crystal  system  functional  remark  result
Br-covered Rh(111) (4.0 Br atoms per nm² on the terrace)  etch step *RhBr2 + *Br → RhBr3(g) (the Rh is an adatom, and takes Br from the terrace), surface unit cell of 0.99 nm²  RPBE//r2SCAN+rVV10  not checked against measurements; its electronic state is in doubt; r2SCAN+rVV10's magnetism here may be an artefact  ΔE to the adsorbed final state, prior to desorption -0.02 eV
the reaction Ir(MeCp)* → Ir* + (MeCp)* on Ir(100)  -  optB88-vdW//rev-vdW-DF2  this method puts whole depositions too far uphill  reaction energy for separately adsorbed reactants and products -0.02 eV
reaction Cu(hfac)* → Cu(CF3C(O)CC(CF3)O)* + H* on Al/Cu-terminated η2-CuAl(001) (axes b < c < a)  hfac: hexafluoroacetylacetonate  optB88-vdW//rev-vdW-DF2  this method puts whole depositions too far uphill  reaction energy for separately adsorbed reactants and products 0.96 eV
Si(110) with every top Si atom bearing a single H  etch step (*Si)(*SiH)Si(OH)2 + OH(g) → Si-O-Si, with the radical bridging the two atoms whose bond has parted (OH• breaking the Si-Si chain bond; once the site has reacted with 1 H2O), surface unit cell of 1.25 nm²  rev-vdW-DF2//r2SCAN+rVV10  not checked against measurements  E(product) − E(separated reactants) -2.61 eV
amorphous Si30B8O72 (borosilicate glass, 4 B : 15 Si)  reaction B-O + H2 → B-H + H-O of one molecule with one B-O bond, attack at the B of one BO3 unit, 1.38 Å bond picked for low final-state energy, leaving O shared by 2 B with a bridging angle of 130°  rev-vdW-DF2 on r2SCAN+rVV10 geometries  the same calculation in r2SCAN+rVV10 missed its lab check on reaction energies; the glass is a bond-switching model  ΔrE relative to the infinitely separated molecule and glass, negative if exoergic 0.36 eV
H-covered Ge(110) surface, apart from the reacting sites  reaction PH2* + H* → PH* + H2(g) (elimination from an adsorbed fragment; the group's H leaves with the other site's H) at two bonded surface atoms (Ge-PH2 and Ge-H), surface cell area 1.36 nm²  RPBE//r2SCAN+rVV10  not checked against measurements  energy of reaction to the separated products, best of the sites examined 1.30 eV
reaction Mo((CH3)3CN)2(N(CH3)2)2* → Mo((CH3)3CN)(N(CH3)2)2* + (CH3)3CN* on Mo/Si-terminated tetragonal MoSi2(110)  -  r2SCAN+rVV10//rev-vdW-DF2  this method puts whole depositions too far uphill  reaction energy for separately adsorbed reactants and products -2.14 eV
reaction CH3* → CH2* + H* on Si-terminated CoSi2(111) precovered with 5.4 CH3 per nm²  1.12 nm² surface supercell  rev-vdW-DF2  not checked against measurements; the surface itself rearranges; the layer rearranges into a lower form than its reference  reaction energy for separately adsorbed reactants and products 0.52 eV
CHC(a) → CH(a) + C(a), CoAl(110), Al/Co termination  -  optB88-vdW//rev-vdW-DF2  not checked against measurements  reaction energy for separately adsorbed reactants and products -0.01 eV
(2×1)-reconstructed Si0.5Ge0.5(100) surface with each dimer atom terminated by one fluorine atom  etch step (*Si)GeF3 + *Ge-F → *Si + *Ge + GeF4(g) (GeF4 leaving, with a neighbour's F; once the site has reacted with 2 F2), at the Ge that starts bonded to F at 1.70, F at 1.76, F at 1.76, F at 2.27 and Si at 2.37 Å, whose 2.37 Å bond breaks, 1.22 nm² cell  rev-vdW-DF2//r2SCAN+rVV10  r2SCAN+rVV10 missed its lab check on desorption; may include the relief of strain in an etched pit; one random arrangement of the alloy  reaction energy ΔE with the products at infinite separation 1.29 eV; E_des of the gaseous product 0.40 eV
decomposition of surface-bound N2O to surface-bound N2 and O on Ru(0001) with 5.9 coadsorbed Cl atoms per nm²  1.02 nm² surface supercell  rev-vdW-DF2  not checked against measurements  reaction energy for separately adsorbed reactants and products -2.91 eV
Al(C2H5)2I* → Al(C2H5)2* + I* step on the (101) face of Al/Cu-terminated θ-CuAl2  -  RPBE//rev-vdW-DF2  this method puts whole depositions too far uphill; a bond is so stretched that an adsorbate may be little more than its pieces  reaction energy for separately adsorbed reactants and products -0.01 eV
reaction Ta(cyclo[CCHCHCHCH])(Cp)* → Ta(Cp)* + cyclo[CCHCHCHCH]* on N-terminated ε-TaN(10-11)  -  RPBE//rev-vdW-DF2  this method puts whole depositions too far uphill; an adsorbate's ring lies on the surface, and has nearly left its metal  reaction energy for separately adsorbed reactants and products -0.10 eV
decomposition of Si3H8* to SiH3SiHSiH3* + H* over Co/Si-terminated CoSi(100) in the presence of coadsorbed CH2CHCH2 (3.4 nm⁻²)  1.17 nm² surface supercell  r2SCAN+rVV10//rev-vdW-DF2  not checked against measurements; the layer rearranges into a higher form than its reference, and a lower one may exist; it may split as it lands; the slab's lower magnetic state isn't used  reaction energy for separately adsorbed reactants and products 0.23 eV
α-cristobalite SiO2(101) slab with 4.9 single Si–OH groups per square nanometer of surface  reaction O-SiH3* + OH → O-SiH2* + H2O (hydrogen abstraction by a radical; following O-H* + SiH3(NiPr2) → O-SiH3* + HNiPr2; the grafted Si is bonded to one O of the surface), 1.63 nm² surface cell  r2SCAN+rVV10  not checked against measurements  net energy change from isolated reactants to isolated products -1.19 eV; E(adsorbed products before desorption) − E(separated reactants) -1.84 eV; energy of desorption of the volatile reaction product 0.64 eV
reaction Hf(CH3)* + H* → Hf* + CH4* on Si-terminated HfSi(210) (axes b < c < a)  -  rev-vdW-DF2  this method puts whole depositions too far uphill  reaction energy for separately adsorbed reactants and products 0.49 eV